With LDA, we obtain for ScBi2S4Cl (C2/m) (remark: doubtful: it includes the strain energy of another functional's geometry) a heat of formation of -1.20 eV per atom.

With SCAN, we obtain for HfZr2TiS8 (C222) (remark: doubtful: it includes the strain energy of another functional's geometry) a heat of formation of -1.60 eV per atom.

With r2SCAN, we obtain for Pt3In (P63/mmc) a heat of formation of -0.38 eV per atom.

Calculations on LaPtGe3 (I4mm) with PBEsol yield a heat of formation of -0.81 eV per atom.

Calculations on Ge6TeSe5 (Cm) with SevenNet-0 (machine-learned potential) yield a heat of formation of -0.22 eV per atom.

With PET-OMat-S (machine-learned potential), we obtain for In2Ga7BN10 (P1) a heat of formation of -0.36 eV per atom.

With PBEsol, we obtain for CsKNiCl5 (Imm2) a heat of formation of -1.32 eV per atom.

Calculations on Hg3In2GaTe3I3 (P31m) with rVV10 yield a heat of formation of -0.39 eV per atom.